formula & system & functional & remark & result \\
\hline
bulk Si (Fd-3m) containing Cd_Si defects at a site fraction of 1.56% (7.7×10²⁰ cm⁻³) & neutral dopants in a periodic supercell, undoped r2SCAN lattice parameters, without SOC & LAK on r2SCAN geometries & not checked against measurements; its carriers are neither clearly free nor bound & ΔE_CBM (doped minus undoped, host cores aligned) 0.071 eV; Bloch character retained by the conduction band edge 97 %; Cd contribution to the conduction band minimum 1.4 %; CBM spin splitting (minority − majority) 0.017 eV \\
2H-MoTe2:N (P63/mmc, [N] = 2.6×10²⁰ cm⁻³, 1% of Te sites) & layered bulk, neutral dopants in a periodic supercell, undoped r2SCAN+rVV10 lattice parameters, without SOC & LAK on r2SCAN+rVV10 geometries & not checked against measurements & ΔE_CBM (doped minus undoped, host cores aligned) 0.030 eV; Bloch character retained by the conduction band edge 92 %; N contribution to the conduction band minimum 0.2 %; CBM spin splitting (minority − majority) 0.017 eV \\